## Ru(0001) at a terrace loading of 1.0 Cl/nm², etch step *RuO2Cl + *Cl → RuO2Cl2(g) (the Ru is an adatom, and takes Cl from the terrace), surface area of 1.01 nm² per cell
rev-vdW-DF2//r2SCAN+rVV10 results
remark: not checked against measurements; a structure isn't fully relaxed; the initial surface has a lower form
ΔE<sub>rxn</sub> with the product adsorbed in its lowest-energy form found: 0.36 eV

## SiH<sub>3</sub>Br* → SiH<sub>3</sub>* + Br* on Mo(111)
rev-vdW-DF2 results
remark: not checked against measurements
ΔE<sub>rxn</sub> (species adsorbed separately): -2.17 eV

## the reaction cod* + O* → cyclo[CH2CH2CHCHCH2CHCHCH]* + OH* on Rh(211), cod: 1,5-cyclooctadiene
rev-vdW-DF2 results
remark: not checked against measurements
ΔE<sub>rxn</sub> (species adsorbed separately): -0.52 eV

## amorphous SiO<sub>2</sub> with 4.1×10¹⁴ OH/cm², reaction O-H* + Ru(tmm)(CO)3 → O-Ru(CO)3(tmm·H)* (Ru(tmm)(CO)3 = tricarbonyl(trimethylenemethane)ruthenium) at a full inhibitor layer of acetic acid (bound by AcOH + OH* → C2H3O2* + H2O; 3.4 per nm²), A = 1.45 nm² per cell
rev-vdW-DF2//r2SCAN+rVV10 results
remark: not checked against measurements; one patch of a glass that a learned potential made; the slab has a lower form
reaction energy before product desorption, relative to the separated reactants: 0.97 eV